Computed values

Formula, Symmetry, Theory, Volume per atom [Å³/atom]
Y6P5S, C2/m, r2SCAN, 22.6
Sc3AuC, I4/mcm, r2SCAN, 17.9